Simulation summary

r2SCAN predicts that Ni7GaGe2 (space group I4/mmm, no. 139) has a D(E_F) of 0.41 per eV per atom.
r2SCAN predicts that ordered Sr2.5Ca2.5Mg (space group C2/m, no. 12) has a D(E_F) of 1.15 per eV per atom.
r2SCAN gives CoNiPt6 (space group P4/mmm, no. 123) a D(E_F) of 1.16 per eV per atom.
r2SCAN gives ZnIn8Bi2 (space group Immm, no. 71) a D(E_F) of 0.44 per eV per atom.
r2SCAN predicts that NiPt4Al (space group Cmmm) has a D(E_F) of 0.51 per eV per atom.
r2SCAN predicts that CoAuTe2 (space group R-3m) has a D(E_F) of 0.27 per eV per atom.
r2SCAN predicts that SrAg2Zn9 (space group R-3m, no. 166) has a D(E_F) of 0.21 per eV per atom.
r2SCAN predicts that La6RuIr2Pd (space group R3, no. 146) has a D(E_F) of 0.47 per eV per atom.
r2SCAN gives La4Rh2Ag5 (space group P2/m, no. 10) a D(E_F) of 0.47 per eV per atom.
r2SCAN gives CoAu3Zn4 (space group P4/mmm, no. 123) a D(E_F) of 0.26 per eV per atom.
r2SCAN gives Ca2Ni4ZnGe3 (space group P-4m2, no. 115) a D(E_F) of 0.58 per eV per atom.
r2SCAN predicts that MgNi12Ga3 (space group P4/mmm, no. 123) has a D(E_F) of 0.51 per eV per atom.
r2SCAN+rVV10 gives YSb2 (space group Pnma, no. 62) a D(E_F) of 0.55 per eV per atom.
r2SCAN predicts that Ti4NbN2 (space group R-3m, no. 166) has a D(E_F) of 0.55 per eV per atom.
r2SCAN gives Fe14CoGa (space group Cmmm, no. 65) a D(E_F) of 0.45 per eV per atom.
r2SCAN+rVV10 predicts that Bi7Sb3 (space group R3m, no. 160) has a D(E_F) of 0.088 per eV per atom.